Calculated properties

Formula; Space group; Functional; Speed of sound (shear waves, polycrystal) [km/s]; Debye temperature from elastic constants [K]
CaPdSnGe; #36; PET-MAD-S 1.6 (machine-learned potential); 2.148; 258.8